Calculated properties

Within PBEsol+D3(BJ), Zn3HgSe4 (Fmm2) (Amm2 order) (remark: doubtful: it includes the strain energy of another functional's geometry) is found to have a total energy with respect to the Pmm2-ordered phase of -2.271 meV atom⁻¹.
Fe5Ge (No. 164) (biaxial ε_∥ = +1%, (11-20) plane) was studied in r2SCAN, where its electronic DOS in a window of about ±0.2 eV centered on the Fermi energy equals 0.626 states/eV per atom, its spin polarisation of the electronic states near the Fermi level equals -43.17 % and its maximum local spin moment equals 2.629 Bohr magnetons.